Crystal	Space group	Functional	Remark	Enthalpy of mixing ΔH_mix from the F4̄3m end members BeSe and BeS [meV atom⁻¹]
tetragonal Be₈Se₅S₃	I4̄m2	LDA	doubtful: it includes the strain energy of another functional's geometry	11.85